r2SCAN gives NH₄Zr₂(PO₄)₃ in R3c an energy above the ground-state hull of 0.0 meV/atom, a cohesion energy of 5.57 eV/atom and a density ρ of 3.01 g/cc. r2SCAN+rVV10 predicts that AgMn₂Te₄ in Fd3̄m has a DOS(E_F) of 0.43 per eV per atom. r2SCAN shifted to the HSE06 gap gives SrEu₂(AsO₄)₂ in R3̄m a theoretical absorption onset relative to the band gap of 0.83 eV, an absorption threshold for vertical transitions at α = 10 μm⁻¹ of 3.57 eV, a direct absorption coefficient at 589 nm of 0.00 per μm and an ideal PCE at 0.5 μm absorber thickness (direct transitions only) of 6.6 %. r2SCAN+rVV10 predicts that At₃Cl₂ in P1 has a theoretical VBM–CBM gap of 1.10 eV. r2SCAN+U shifted to the HSE06 gap predicts that K3CrO4 in Fmm2 has a refractive index n along [100] at λ = 589 nm of 1.74, a b-axis refractive index at 589 nm of 1.78 and a refractive index at 589 nm for light polarized along c of 1.76. r2SCAN+rVV10 gives C10H8FeN4O2 in P-1 a conduction-band effective mass at 18° to the b direction of 5.8 m_e, an effective electron mass at 17° to the ab-plane normal of 8.2 m_e and an effective mass of electrons at an angle of 17° to the normal of the (100) plane of 24 m_e. r2SCAN+U predicts that Na4NiPd3O8 in C2/m has a first-neighbor distance r(Pd–O) of 2.02 angstrom, a first-neighbor distance r(Ni–O) of 2.06 angstrom and a first-neighbor distance r(Na–O) of 2.17 angstrom. r2SCAN gives Sc₅PdAu₄ in P4/mmm a density of states at the Fermi energy including spin-orbit interaction of 0.59 per eV per atom. r2SCAN+rVV10 predicts that TiV₂Te₆ in C2/m (remark: metallic, and in good metals electrons carry most of the heat) has a B/G of 1.91, a v_l of 3.03 km s⁻¹, a S-wave velocity V_S of 1.68 km s⁻¹, a Debye velocity of 1.88 km s⁻¹, a Debye temperature of 188 K and a minimum lattice thermal conductivity κ_min of 0.40 W m⁻¹ K⁻¹. r2SCAN+rVV10 gives C7H3Cl2NO4 in P-1 an elastic shear modulus of 6.8 GPa, an E of 17.7 GPa, a Poisson ratio of 0.30, a density ρ of 1.87 g/cc, a bulk modulus (K) of 13.1 GPa and a universal anisotropy index A^U of 8.3. r2SCAN+rVV10 gives K₃MoO(SH)S₃ in Pmn2₁ an avg. Bader charge (K) of 0.84 e, an avg. Bader charge (Mo) of 1.94 e, an avg. Bader charge (O) of -0.99 e, an avg. Bader charge (H) of -0.08 e and an avg. Bader charge (S) of -0.85 e. r2SCAN gives Sc₂Rh₃Si₅ in C2/c a maximum ρλ over the transport axes of 44.5 ×10⁻¹⁶ Ω m². r2SCAN gives LiTa₃B₈ in P6/mmm a lightness (L*) of 76, an a* (CIELAB colour) of 2, a CIELAB yellow-blue coordinate b* of -1 and a CIELAB chroma of 3. r2SCAN+rVV10 predicts that Ge₂OBr₂ in C2/m has an energy separation between the two highest valence bands of 0.36 eV. r2SCAN+rVV10 gives Rb₂NiS₂ in Immm an energy above the ground-state hull of 3 meV/atom, a cohesion energy of 3.56 eV/atom and a density ρ of 4.01 g/cc. r2SCAN predicts that Sc2ZnGa3 in Fmmm has an E_f of -0.61 eV/atom.